Simulation summary

Compound	Space group	Case	measured	Functional	Remark	Surface energy [J/m2]
monoclinic HfO2	P21/c	(010) surface, 5.2 Å film	-	PBE	doubtful: it includes the strain energy of another functional's geometry	2.5
In2PAs	R3m	(11-20) surface, 6.4 Å film	-	PBE+D3(BJ)	-	0.8
tetragonal MoCrAl (110)	I4mm, #107	10.8 Å thick film	-	PBE+rVV10L	doubtful: it includes the strain energy of another functional's geometry	2.5
trigonal InAlPSb (11-20)	P3m1, #156	8.6 Å thick film	-	r2SCAN	doubtful: it includes the strain energy of another functional's geometry	0.5
cubic KNaGeF$_{6}$ (110)	F-43m, #216	8.8 Å thick film	-	PBE	-	0.3
NiSi2	Fm-3m	(111) surface, 12.5 Å film	-	LDA	doubtful: it includes the strain energy of another functional's geometry	1.3
scheelite-type ThGeO$_{4}$ (001)	-	14.3 Å thick film	-	PBEsol	-	1.0
orthorhombic TiSi (010)	Cmmm, #65	6.2 Å thick film	-	PBEsol	-	1.3
Zn4S3Te	P3m1	(11-20) surface, 7.8 Å film	-	PBEsol	-	0.3
WMo2Si6	Immm	(001) surface, 19.2 Å film	-	MACE-MPA-0 (machine-learned potential)	-	2.6
NaRuO2	R-3m	(11-20) surface, 4.7 Å film	-	r2SCAN	doubtful: it includes the strain energy of another functional's geometry	1.5
trigonal ZnSiN$_{2}$ (11-20)	P3m1, #156	7.6 Å thick film	-	PBEsol+D3(BJ)	doubtful: it includes the strain energy of another functional's geometry	1.6
rhombohedral Sb	R-3m	(10-11) surface, 10.8 Å film	-	WC	doubtful: it includes the strain energy of another functional's geometry	0.5
Sn2Pb3Si3	P3m1	(11-20) surface, 6.6 Å film	-	r2SCAN	-	0.3
Ta2NbTe6	C2/m	(010) surface, 3.6 Å film	-	PBEsol	-	0.6
monoclinic AuCu$_{5}$ (001)	P2/m, #10	19.3 Å thick film	-	PET-MAD-S 1.6 (machine-learned potential)	-	1.7
LaCuO3	R-3c	(11-20) surface, 5.5 Å film	-	MACE-MPA-0 (machine-learned potential)	-	0.7
stishovite (SiO2)	P42/mnm	(101) surface, 9.0 Å film	SiO2 (phase not stated): mean surface energy = 0.287 J/m²	non-SCC DFTB (tight binding)	-	1.9
C49 TiSi2	Cmcm	(001) surface, 8.9 Å film	-	revPBE	doubtful: it includes the strain energy of another functional's geometry	1.4
1H-CaAlSi (11-20)	-	4.2 Å thick film	-	r2SCAN	doubtful: it includes the strain energy of another functional's geometry	1.1
B2 NiAl (110)	Pm-3m, #221	10.2 Å thick film	-	PET-OMat-S (machine-learned potential)	-	1.6
cubic BN (110)	F-43m, #216	9.0 Å thick film	-	PET-OMat-S (machine-learned potential)	-	2.8
Pd	Fm-3m	(111) surface, 4.5 Å film	Pd (fcc, Fm-3m): mean surface energy = 2.1 J/m²	WC	doubtful: it includes the strain energy of another functional's geometry	1.7
orthorhombic ZrTiSi$_{2}$ (010)	Pmn2$_{1}$, #31	6.7 Å thick film	-	SevenNet-l3i5 (machine-learned potential)	-	2.2